First-principles data

Q: What does r2SCANh give for B₂CaCdO₅ in P1, No. 1?
A: The formation energy is -2.57 eV per atom.